{"formula": "RbFeF₄", "sg": "P-6m2", "xc": "r2SCAN+U", "magnetization M [μB/atom]": 0.00}
{"formula": "Cs₂S", "sg": "Fm-3m", "xc": "DFT-PBE", "magnetization M [μB/atom]": 0.00}
{"formula": "CsCl-type TlBr", "sg": "Pm-3m", "xc": "DFT-PBE", "magnetization M [μB/atom]": 0.00}
{"formula": "TlNbO₄", "sg": "P2/c", "xc": "r2SCAN+rVV10", "magnetization M [μB/atom]": 0.00}
{"formula": "EuNi₂Si₂", "sg": "I4/mmm", "xc": "DFT-r2SCAN", "magnetization M [μB/atom]": 0.00}
{"formula": "Ca₂HgWO₆", "sg": "P2₁/c", "xc": "DFT-r2SCAN", "magnetization M [μB/atom]": 0.00}
{"formula": "LiMnH₂", "sg": "R-3m", "xc": "DFT-r2SCAN", "magnetization M [μB/atom]": 0.00}
{"formula": "Heusler Co₂ZrAl", "xc": "DFT-PBE", "magnetization M [μB/atom]": 0.25, "experiment": "saturation moment per atom = 0.152 μB (at 4.2 or 5 K)"}